Simulation summary

α-cristobalite SiO<sub>2</sub>(101) surface with 4.9 single silanol groups per nm², As atom (in a molecule with no bond to the surface; bonded to 3 C) of intact adsorbed AsEt3, surface coverage 0.61 nm⁻² by r2SCAN on r2SCAN+rVV10 geometries -> Bader charge on As in the ground state 0.74 e, net Bader charge of the core-ionized arsenic atom, core-hole charge included 0.50 e, screening electrons gained by the adsorbate with the core hole (Bader count, which overstates charge transfer) 0.09